DFT-PBEsol predicts that CuGaO2 (space group P-6m2) (remark: doubtful) has an average DOS within approximately ±0.2 eV of the Fermi level of 0.499 states/eV per atom and a maximum atom-resolved spin moment of 0.223 Bohr magnetons.

LAK gives Zr (space group Fm-3m) an average DOS within approximately ±0.2 eV of the Fermi level of 1.474 states/eV per atom, an average vF of 4.464 10⁵ m/s, an isotropically averaged Drude plasma energy of 5.846 eV and a direction-averaged resistivity scaling figure of merit (ρ0λ) of 7.033 10⁻¹⁶ Ω m².

DFT-PBE gives InGaTiAs3 (space group P3m1) an average DOS within approximately ±0.2 eV of the Fermi level of 0.506 states/eV per atom, a spin polarisation near the Fermi level of 80.28 % and a maximum atom-resolved spin moment of 0.753 Bohr magnetons.

optB88-vdW predicts that VMoS2Se2 (space group P3m1) (+1.5% biaxial strain in the (0001) plane) (remark: doubtful: the average over energy may be far from the value at the Fermi level itself, and can even change the other way) has an average DOS within approximately ±0.2 eV of the Fermi level of 0.319 states/eV per atom.

DFT-PBE gives AgCu2In (space group P3m1) (remark: doubtful) an average DOS within approximately ±0.2 eV of the Fermi level of 0.280 states/eV per atom.

DFT (LDA) predicts that CoS (space group P4/nmm) has an average DOS within approximately ±0.2 eV of the Fermi level of 0.968 states/eV per atom, an average vF of 2.608 10⁵ m/s, a spin polarisation near the Fermi level of 21.52 % and a maximum atom-resolved spin moment of 0.212 Bohr magnetons.

DFT-PBEsol predicts that Zr5C2N3 (space group R-3m) ((0001) biaxial strain, ε = -1.5%) has an average DOS within approximately ±0.2 eV of the Fermi level of 0.246 states/eV per atom, an E_strain of 9.194 meV atom⁻¹ and an average in-plane normal stress (+ tensile, − compressive) of -8.079 GPa.

DFT-PBEsol predicts that ordered HgS0.5Se0.5 (space group R-3m) has an average DOS within approximately ±0.2 eV of the Fermi level of 0.494 states/eV per atom and an average vF of 5.737 10⁵ m/s.